Calculated properties

- CoAgTe4 (P2/m): BLYP formation energy from the elements -0.05 eV per atom
- ScNbO4 (I4_1/a): mBEEF (remark: doubtful: it includes the strain energy of another functional's geometry) formation energy from the elements -3.35 eV per atom